Compound, Space group, System, Functional, Remark, Result, expt.
Co2RhNi3Mg6, #71, +1% biaxial strain in the (001) plane, DFT-r2SCAN, -, lowest optical-branch frequency at the BZ center (negative for an imaginary mode) 81.51 cm-1, -
La6Cu2SiGeSe14, P3, -3.6% uniaxial strain along [1-100], DFT-r2SCAN, -, mean atomic volume 25.5 Å³/atom, -
Nb2MoAl, #131, -, DFT-PBEsol, -, density 7.885 g cm⁻³; mean nearest-neighbour (NN) spacing 2.582 Å; lattice constant a 5.056 Å; c-axis lattice parameter 5.086 Å; mean distance between the niobium site and the 14 closest atoms 2.947 Å, -
MoCu6Al, #123, -, DFT-PBEsol, -, lowest optical-branch frequency at the BZ center (negative for an imaginary mode) -56.71 cm-1, -
K3Sc3TeSe5, Cm, -, DFT-r2SCAN, -, mean atomic volume 27.2 Å³/atom, -
Pb2OFBr, Cmme, -, HSEsol, -, mean atomic volume 21.2 Å³/atom, -
CaZn3O4, #38, -, rigid-ion Morse (force field), -, B0 110 GPa, -
pyrite-type SiO2, -, at 1.5 GPa, DFT-PBEsol, -, "lowest optical-branch frequency at the BZ center (negative for an imaginary mode) 322.0 cm-1; orientationally averaged electronic relative permittivity εr,∞ 4.051; long-wavelength refractive index n∞ averaged over polarisation directions 2.013; ne − no 0.000", "SiO2 (amorphous) at ambient pressure: electronic permittivity = 2.13 (293 K, square of refractive index); SiO2 (quartz) at ambient pressure: refractive index = 1.544 (at 589 nm, uniaxial crystal); SiO2 (quartz, P3121) at ambient pressure: size of the birefringence = 0.009 (amethyst quartz)"
AsAt3, #148, at 6 GPa, HSE06+D3, -, mean atomic volume 32.1 Å³/atom, -
SnZn4Se5, #44, +0.5% biaxial strain in the (001) plane, PET-OMat-S (machine-learned potential), -, mean atomic volume 26.2 Å³/atom, -
Mn2FeIn, #216, -, rev-vdW-DF2+SOC, not the ground state, total magnetic moment per atom 1.75 μB/atom, -
Cs3Ag3P2, #166, -, SCAN, -, calculated direct band gap 1.764 eV, -
TaAlCo4, #216, -, DFT-PBEsol, -, enthalpy of formation -0.28 eV per atom, -
MgAg2Zn3, #191, -, DFT-HSE06, -, mean atomic volume 17.7 Å³/atom, -
MgBe2SeS2, #9, -2.4% uniaxial strain along [001], CHGNet 0.3.0+D3(BJ) (machine-learned potential), -, mean atomic volume 17.0 Å³/atom, -
GaAl5N5Sb, P3m1, -, DFT-r2SCAN, -, calculated E_gap 0.00 eV, -